According to r²SCAN, tetragonal AgZr$_{4}$Hf (space group No. 123) has a volume per atom of 22.0 Å³/atom.
At the r²SCAN level, Sc3ZrRu4 (space group R-3m) shows a 450 nm reflectance of 42 %, a 550 nm reflectance of 47 %, a 633 nm reflectance of 42 % and a 650 nm reflectance of 41 %.
At the r²SCAN level, tetragonal ordered Cd$_{0.5}$Zn$_{0.5}$F$_{2}$ (space group No. 88) shows a Zn–F nearest-neighbor distance of 1.93 angstrom and a Cd–F nearest-neighbor distance of 2.30 angstrom.
At the HSE level, Na2YMoF8 (space group P2/m) shows a theoretical band gap of 4.10 eV.
According to r²SCAN+U, cubic NiRb$_{2}$F$_{6}$ (space group No. 225) has a B$_{0}$ of 22 GPa.
At the r²SCAN+rVV10 level, rhombohedral SrK$_{2}$GeCl$_{6}$ (space group No. 146) shows a m*$_{DOS}$ (electrons) of 5.0 m₀, an effective density of states for electrons at T = 300 K of 2.8e+20 per cm³, an energy distance from the lowest conduction band to the next of 0.03 eV, an effective mass of a hole (m*$_{h}$) of 2.1 m₀, a valence-band density-of-states effective mass of 2.2 m₀ and an effective density of states for holes at T = 300 K of 8.3e+19 per cm³.
At the r²SCAN level, orthorhombic SnCa (space group No. 63) shows a reflectance dip wavelength of 410 nm and a reflectance at the dip of 44 %.
At the r²SCAN+SOC level, (SF3)(BF4) (space group Pnma) shows a valence-band spin-splitting energy of 0.00 meV, a k-linear spin-splitting coefficient of the valence band of 0.00 eV Å, a conduction-band spin splitting of 0.00 meV and a conduction-band spin-splitting coefficient α of 0.00 eV Å.
At the r²SCAN+SOC level, monoclinic LaVO$_{2}$(IO$_{3}$)$_{4}$·H$_{2}$O (space group No. 4) shows a valence-band spin-splitting energy of 0.00 meV and a conduction-band spin splitting of 6 meV.
According to r²SCAN, hexagonal ULa$_{3}$O$_{6}$Cl$_{3}$ (space group No. 176) has a stiffness matrix element C$_{11}$ of 129 GPa, a stiffness matrix element C$_{12}$ of 59.3 GPa, a stiffness matrix element C$_{13}$ of 46.4 GPa, a stiffness matrix element C$_{33}$ of 192 GPa and a stiffness matrix element C$_{44}$ of 39.1 GPa.
According to r²SCAN+U+rVV10, monoclinic manganese chromium bromide MnCrBr6 (space group #12) has a volume per atom of 28.0 Å³/atom.
According to r²SCAN+rVV10, trigonal Tc$_{2}$HgYO$_{8}$ (space group No. 164) has a total magnetic moment per atom of 0.08 μ_B/atom.